Computed values

At the r2SCAN+rVV10 level, Au₃Zr in Pmmn, No. 59 shows a bulk modulus B of 168 GPa.
According to GGA-PBEsol, Sr₉O₇ in R3̄m, No. 166 has a bulk modulus B of 58 GPa.
According to r2SCAN+rVV10, Tl2LaSbS4 in P1 (no spin) has a bulk modulus B of 31 GPa.
At the r²SCAN level, Ni₈FeMn in P4/m, No. 83 shows a bulk modulus B of 198 GPa.
At the GGA-PBEsol level, CaZr2NbIn2 in P4/mmm shows a bulk modulus B of 75 GPa.
At the r²SCAN level, Y₂CF₂ in P6₃mc, No. 186 shows a bulk modulus B of 91 GPa.
When AgI (F-43m) is measured, the bulk modulus is 24.3 GPa (zincblende). According to r2SCAN+rVV10, AgI in F4̄3m, No. 216 has a bulk modulus B of 32 GPa.
At the r²SCAN level, Cr₂LiTe₄ in C2/m, No. 12 shows a bulk modulus B of 32 GPa.